Computed values

r2SCAN meta-GGA run on LaRuGeF in P4/nmm, partner: MgO(001) finished: work of adhesion to MgO(001) by r2SCAN = 0.82 J/m², wetting ratio with MgO(001) by r2SCAN = 0.50